DFT results

* Al2ScN3 (I-4m2): DFT-PBE formation energy -1.44 eV/atom